Calculated properties

formula; space group; measured; functional; unit cell dimension a [Å]; c [Å]
TiAu2; I4/mmm, No. 139; a = 3.419 Å; rev-vdW-DF2; 3.440; 8.549